Simulation summary

Sb substituting for S in free-standing monolayer 2H-WS2 by HSE06 hybrid DFT -> stable charge state at midgap Fermi level -1 e, most positive thermodynamically stable charge 0.00 e, lowest accessible stable charge state q -1 e
adatom of H on the S face on free-standing monolayer WSSe (Janus 2H) by HSE06 hybrid DFT -> stable charge state at midgap Fermi level 1 e, most positive thermodynamically stable charge 1 e, lowest accessible stable charge state q -1 e
single bismuth atom adsorbed on a suspended GaS monolayer by dielectric-dependent range-separated hybrid r2SCAN -> stable charge state at midgap Fermi level 0.00 e, most positive thermodynamically stable charge 1 e, lowest accessible stable charge state q -1 e
cobalt ad-atom on a single freestanding sheet of 2H-phase MoSe2 by rev-vdW-DF2 -> stable charge state at midgap Fermi level 0.00 e